First-principles data

harmonic transition-state theory on r²SCAN+rVV10//rev-vdW-DF2 predicts that the reaction MoCp(CO)2* → Mo(CO)2* + (Cp)* on Mo(110) precovered with 11.4 O per nm² (1.75 nm² cell) (remark: the same calculation in rev-vdW-DF2 missed its lab check on clean surfaces' barriers; the layer rearranges into a higher form than its reference, and a lower one may exist; the layer has a lower arrangement that the search missed; the barrier may be far too high, as the path may not begin at the reactant's lowest pose; the surface itself rearranges; the saddle is mainly another motion than the bond's breaking) has a log10 of the backward rate constant in site⁻¹ s⁻¹ at 300 °C and unit coverages of -0.9.

harmonic transition-state theory on r²SCAN+rVV10//rev-vdW-DF2 gives the reaction HCOOH* → HCO* + OH* on Ru(0001) precovered with 1.3 hfac per nm² (1.59 nm² cell, hfac: hexafluoroacetylacetonate) (remark: the same calculation in rev-vdW-DF2 missed its lab check on clean surfaces' barriers) a log10 of the backward rate constant in site⁻¹ s⁻¹ at 300 °C and unit coverages of 4.5.

harmonic transition-state theory on optB88-vdW//rev-vdW-DF2 gives the reaction Rh(hfac)* → Rh(CF3C(O)CC(CF3)O)* + H* on Rh(100) (hfac: hexafluoroacetylacetonate) (remark: the same calculation in rev-vdW-DF2 missed its lab check on barriers; a bond is so stretched that an adsorbate may be little more than its pieces; a ligand is bound by another atom than usual; the barrier may be far too high, as the path may not begin at the reactant's lowest pose) a log10 of the backward rate constant in site⁻¹ s⁻¹ at 300 °C and unit coverages of 4.3.